Calculated properties

Crystal & System & Functional & Remark & Result \\
\hline
the reaction AlO* → Al* + O* on Mo(321) & - & rev-vdW-DF2 & this method missed its lab check & activation energy from the adsorbed reactant 0.75 eV \\
F_O in a stack of (010)-oriented m-ZrO$_2$ between (001)-oriented TiN electrodes & 9.8 Å from the electrode's outer plane at interface 1, in the monoclinic ZrO2, at a site bonded to 3 Zr, 9.2×10¹³ per cm² & LAK & one site in one model; the oxide holds a little charge at the Fermi level & charge state adopted at the electrode's Fermi energy 1 e \\
atomic Cl adsorbed on bare bixbyite In2O3(111) & coverage 0.56 per nm² & r2SCAN+rVV10 & - & shortest bond from adsorbate Cl to surface In 2.64 Å \\
OH-terminated amorphous Al$_2$O$_3$ (7.2 OH nm⁻²) & MoCl5 adsorbed on a full inhibitor layer of butanoic acid (bound by nPrCOOH + OH* → C4H7O2* + H2O; 4.5 per nm²), 1.11 nm² cell, gas at 10 Pa & transition-state theory on rev-vdW-DF2//r2SCAN+rVV10 & not checked against measurements; one patch of a glass that a learned potential made; the slab has a lower form; with estimated vibrations & log10 of the equilibrium fractional coverage by the intact molecule at 400 °C, ignoring reactions -9.7 \\
missing germanium atom near the interface of pseudomorphic Si$_{0.5}$Ge$_{0.5}$ on Si(001) & 7.8 Å into the Si0.5Ge0.5 from interface 1, at a site bonded to 2 Ge + 2 Si & HSE06 & one site in one model & total spin magnetic moment (q = -1) 1 μ_B; d$_{min}$(Si–Si) across the vacancy, q = -1 2.81 Å; max. Hirshfeld spin per atom (Ge, q = -1) 0.18 μ_B \\
Ir(CH$_2$CHCH$_2$)$_2$* + H* → Ir(CH$_2$CHCH$_2$)* + CH$_3$CHCH$_2$* on Ir(211) & - & harmonic transition-state theory on optB88-vdW//rev-vdW-DF2 & the same calculation in rev-vdW-DF2 missed its lab check on barriers & log10 of the forward rate coefficient in s⁻¹ per surface site at 200 °C, for unit coverages of the reactants 0.1; log10 of the forward rate coefficient in s⁻¹ per surface site at 300 °C, for unit coverages of the reactants 2.3; log10 of the forward rate coefficient in s⁻¹ per surface site at 400 °C, for unit coverages of the reactants 3.9; log10(k$_{rev}$/s⁻¹) at 300 °C, per site at unit coverages 3.0 \\
amorphous InGaZnO4 (cooled at 3 K/ps) & H on metal at an O vacancy holding one H (charge +1) & HSE06 on r2SCAN geometries & such values missed their lab check, which had only other elements; a learned potential made the glass; some sites include a lasting rearrangement of the glass & size of the quadrupole coupling C_Q of ²H (mean over the 3 sites where it's bonded to 1 In and 1 Ga) 0.079 MHz; size of the quadrupole coupling C_Q of ²H (mean over the 5 sites where it's bonded to 1 In and 1 Zn) 0.049 MHz \\
a single Cu adatom on Ta(110) with Mo in a quarter of its top layer & - & r2SCAN+rVV10 & the program warned about an electronic state; the added element's arrangement is assumed & closest Mo separation at the energetically most favourable adsorption site 2.52 Å; height above the topmost atom of the clean surface at the most stable adsorption site 1.83 Å; Bader charge at the most stable site -0.40 e; magnitude of the Hirshfeld atomic spin population N↑ − N↓ of the adatom at the minimum-energy site 0.00 μ_B \\
OH-terminated amorphous HfO$_2$ (6.7 OH nm⁻²) & H2 adsorbed on a full inhibitor layer of bis(dimethylamino)dimethylsilane (bound by SiMe2(NMe2)2 + H* → SiC4H12N* + C2H7N; 1.7 per nm²), 1.19 nm² cell, gas at 10 Pa & transition-state theory on ωB97M-V//r2SCAN+rVV10 & r2SCAN+rVV10 missed its lab check on layers' densities and losses; one patch of a glass that a learned potential made & log10 of the equilibrium fractional coverage by the intact molecule at 250 °C, ignoring reactions -6.9 \\
amorphous In-Ga-Zn oxide (In:Ga:Zn = 2:1:1) & O atom (neighbours In at 2.09 Å (which has 5 O), In at 2.11 Å (5 O), In at 2.19 Å (6 O); H at 2.28 Å; 2.28 Å from the defect) at an O vacancy holding two H (charge 0; as two H on metals; the missing O was bonded to 1 In, 1 Ga and 1 Zn; nearest metals Zn at 1.5 Å, Ga at 2.0 Å, In at 2.2 Å, Ga at 2.8 Å and Zn at 3.7 Å) & r²SCAN & not checked against measurements; a learned potential made the glass; with the core hole its sign may differ & initial-state contribution to the O 1s binding energy shift from the average over O atoms in the defect-free film -0.37 eV; O 1s binding energy shift in the initial-state approximation, relative to the same atom without the defect -0.60 eV \\
the gas-phase dissociative ionization e⁻ + MnH(CO)4 → MnH(CO)3 + CO⁺ + 2 e⁻ & - & B2GP-PLYP-D3(BJ)//ωB97X-D3(BJ) & not checked against measurements; the double hybrid and the other functionals disagree; a ground state's spin is unsure; spin-contaminated & thermochemical threshold at 0 K 16.56 eV \\
the aqueous cleavage of the Si-N bond of Si(NH2)3-N(CH3)2 (a cluster model of SiCN) by acid hydrolysis with H3O⁺ & 3 further explicit waters, etchant at 1 mol/L, associative path & ωB97M-V/C-PCM//B3LYP-D4 & this method missed its lab check; the change with temperature is unreliable; probably overstates the barrier, as another protonated group would leave first; ωB97M-V's Si-N barriers are far below those from measured etch rates & decadic logarithm of the Eyring–Polanyi rate per bond in s⁻¹ at 80 °C with etchant at 1 mol dm⁻³ 6.1; decadic logarithm of the Eyring–Polanyi rate per bond in s⁻¹ at 160 °C with etchant at 1 mol dm⁻³ 6.8 \\